DFT (PBEsol) gives YSc2Hf3N6 (space group #12) an atomic volume of 11.7 Å^3/atom. MACE-MPA-0 (machine-learned potential) predicts that LaRuIrAs2 (space group I-4m2) has an atomic volume of 19.3 Å^3/atom.